1. SiSb2Te4 [R-3m]: r²SCAN+rVV10 volume 30 Å³/atom
2. Ba2MgAu4Zn3 [P-4m2], neutral Au vacancy (site 3 of 3), 30-atom cell: HSE06 density of states within about 0.4 eV of the Fermi level 0.428 states/eV per atom
3. Sc2Ir3Zn [P-3m1], (11-20) slab, 13.3 Å thick: r²SCAN work function 4.4 eV
4. B2 ScPt [Pm-3m]: r²SCAN+SOC density of states within about 0.2 eV of the Fermi level 0.486 states/eV per atom, mean Fermi velocity 8.256 10⁵ m/s
5. ordered Mg0.5Hg0.5Se [Pna21], (100) slab, 3.7 Å thick: r²SCAN+D3(BJ)-ATM+SOC (remark: doubtful: it includes the strain energy of another functional's geometry) surface energy 0.4 J/m2
6. Ru2B3 [P63/mmc], boron-site bromine (6-fold site), site fraction 1/24: r²SCAN+SOC density of states within about 0.4 eV of the Fermi level 0.346 states/eV per atom
7. delafossite YCuO2 [R-3m], copper-site tungsten, site fraction 1/13: BLYP (remark: doubtful: it includes the strain energy of another functional's geometry) substitution energy 3.0 eV
8. Pd6AuAg [P4/mmm], neutral antisite palladium on the silver sublattice, 32-site supercell: GGA-PBEsol density of states within about 0.4 eV of the Fermi level 1.360 states/eV per atom
9. GaPO2S2 [P1], phosphorus-site arsenic, site fraction 1/6: HSE06 theoretical widest gap near the Fermi level 3.879 eV, theoretical gap between filled and empty levels 3.879 eV
10. Cs2CaCl2I2 [I4/mmm], (100) slab, 5.4 Å thick: GAM electron affinity 1.7 eV
11. Pt3Ag2, (0001) slab, about 12 Å thick, with nickel in place of the outermost platinum: rev-vdW-DF2 work function 5.2 eV
12. AuAg4In [P3m1], (11-20) surface, 5.9 Å film: HSEsol work function 4.3 eV
13. Zn4SeTe3 [P3m1], neutral Te-on-Se antisite, 32-atom cell, from the pure elements: PET-OMat-S+D3(BJ) (machine-learned potential) defect formation energy 0.4 eV
14. Heusler Co2MnGa, manganese-site magnesium, site fraction 1/8: SevenNet-l3i5 (machine-learned potential) substitution energy 0.7 eV
15. silicon phosphide [R3m], nanosheet, 1 ML: HSE06+D3 mean electron mass 0.24 m_e
16. Cd2Zn8Se7STe2 [C2]: GGA-PBEsol theoretical band gap 0.6 eV
17. Pb3Si3C4Ge2 [Cm]: r²SCAN density of states within about 0.4 eV of the Fermi level 0.225 states/eV per atom
18. FeSbSe [P21/c], (001) surface, 11.3 Å film: r²SCAN+rVV10 (remark: doubtful) work function 4.7 eV
19. Y3Cu2Zn4 [C2/m], (001) slab, 15.1 Å thick: r²SCAN surface energy 1.1 J/m2
20. TiRu3P2 [Pmc21], (010) slab, 13.6 Å thick: r²SCAN+D3(BJ) (remark: doubtful: the average over energy may be far from the value at the Fermi level itself, and can even change the other way) density of states within about 0.2 eV of the Fermi level 0.424 states/eV per atom
21. A15 triniobium tin [Pm-3n], tin-site beryllium, site fraction 1/8: r²SCAN substitution energy 1.6 eV
22. CsRbCd2OSe2 [P-1]: mBEEF (remark: doubtful: it includes the strain energy of another functional's geometry) energy of formation -1.1 eV/atom
23. Ta3WS7Se [Cm], neutral native sulfur interstitial, 36-site supercell: r²SCAN density of states within about 0.4 eV of the Fermi level 0.473 states/eV per atom
24. ruthenium [Fm-3m], substitutional nickel, site fraction 1/27: r²SCAN substitution energy 0.2 eV
25. LaTl5S4 [C2/m]: GGA-PBEsol (remark: without LO-TO splitting) top optical phonon 252 cm-1
26. Co3Ni [Pmmn], (100) surface, 11.9 Å film: HSE06 (remark: doubtful: it includes the strain energy of another functional's geometry) surface energy 1.4 J/m2
27. SrAuP [P-6m2], (11-20) surface, 4.3 Å film: LDA electron affinity 2.5 eV
28. CoIrPd6Zn8 [I4/mmm]: GGA-PBEsol volume 13 Å³/atom
29. potassium vanadium antimonide [P6/mmm], antimony-site silicon (3-fold site), site fraction 1/15: HISS density of states within about 0.4 eV of the Fermi level 0.375 states/eV per atom
30. PtIn4Ga [P4/mmm]: GGA-PBEsol density of states within about 0.4 eV of the Fermi level 0.343 states/eV per atom
31. ScAgTe2 [P-421m], (001) slab, 13.7 Å thick: PET-OMat-S+D3(BJ) (machine-learned potential) surface energy 0.5 J/m2
32. LaLuNb2O8 [P2]: r²SCAN lattice constant a 5.168 Å, lattice constant b 5.556 Å, lattice constant c 5.379 Å